DFT results

SiTeS (space group Ima2)
functional: rVV10
remark: doubtful: the cell and its end members may not have kept one structure
energy of mixing from SiS2 and SiTe2 in the Ibam structure: 32.57 meV/atom